compound & case & functional & remark & initial-state In 1s core-level binding energy shift relative to the In average in the defect-free film [eV] & ΔE$_B$(In 1s, initial state) with respect to the same site in the defect-free cell [eV] \\
\hline
a-InGaZnO$_4$ model prepared by cooling at 3 K/ps & In atom (neighbours O at 2.05, 2.07, 2.08, 2.20 and 2.29 Å; nearest metal Zn at 3.15 Å; 2.67 Å from the defect) at interstitial H (charge +1; as a hydroxyl; nearest metals In at 2.5 Å, In at 2.7 Å, In at 2.7 Å, Zn at 2.7 Å and Ga at 2.7 Å) & r2SCAN & not checked against measurements; a learned potential made the glass; without the cell's charged background, about 0.2 eV higher per unit of positive charge; with the core hole its sign may differ & 0.46 & 0.52 \\